PBEsol on HSE06 geometries gives the (Ga_Al–Cu_i) defect complex in α-Al2O3 (charge +2, spin 1/2, about C1 symmetry, nucleus: O with 4 Al at 1.90 to 2.10 Å and 1 Cu at 2.00 Å, 2.0 Å from the atom with the most spin) an isotropic ¹⁷O hyperfine constant A_iso of -14.1 MHz, an A_dip(¹⁷O) (A∥ = A_iso + 2A_dip) of -10.2 MHz, a nuclear quadrupole coupling constant of ¹⁷O of 1.91 MHz and a spin density integrated over the atom's Voronoi cell of 0.055 electrons.

PBEsol on HSE06 geometries predicts that Zr on Hf's site next to a vacancy of O in monoclinic HfO2 [P21/c] (charge +1, spin 1/2, on the O site with 3 Hf at a mean 2.08 Å, about C1 symmetry, nucleus: O with 3 Hf at 2.04 to 2.17 Å, 3.73 Å from the atom with the most spin) has an isotropic ¹⁷O hyperfine constant A_iso of -8.02 MHz, an A_dip(¹⁷O) (A∥ = A_iso + 2A_dip) of -1.38 MHz, a nuclear quadrupole coupling constant of ¹⁷O of 0.94 MHz and a spin density integrated over the atom's Voronoi cell of 0.034 electrons.

r2SCAN on HSE06 geometries gives the (Ta_Zr–H_i) defect complex in monoclinic ZrO2 [#14] (charge +1, spin 1/2, about C1 symmetry, nucleus: O with 1 Ta at 2.15 Å and 3 Zr at 2.18 to 2.28 Å, 2.15 Å from the atom with the most spin) (remark: this charge is never the stable one; in a test radical the isotropic part was over 25% off the all-electron value) an isotropic ¹⁷O hyperfine constant A_iso of -3.88 MHz and an A_dip(¹⁷O) (A∥ = A_iso + 2A_dip) of -3.08 MHz.